Computed values

A Br atom (in Br3Zr; bonded to Zr, and to Zr of the surface; accepting an H bond from O) of the adsorbed product of the step O-H* + ZrBr4 → O-ZrBr3* + HBr on hydroxyl-covered monoclinic ZrO$_{2}$($\bar{1}$11) with a bridging OH density of 4.5 × 10¹⁴ cm⁻² (coverage 0.75 per nm²) was studied in r²SCAN ΔSCF on r²SCAN+rVV10 geometries (remark: not checked against measurements; the product may have lower forms), where its ΔBE(Br 3d5/2) vs. Br bonded to Zr in ZrBr$_{4}$(g) equals -2.50 eV, its ΔBE_initial(Br 3d5/2) vs. Br bonded to Zr in ZrBr$_{4}$(g) equals -1.39 eV and its final-state contribution to the Br 3d5/2 core-level shift relative to Br bonded to Zr in gas-phase ZrBr$_{4}$ equals -1.11 eV.

Within PBEsol on r²SCAN geometries, an extra Ca atom in amorphous Zn2SiO4 (charge +2, mean over cells) (remark: not checked against measurements; a learned potential made the glass; a lower path may be missing) is found to have a ΔE‡ for 10 Å migration from the lowest-energy site of 2.36 eV.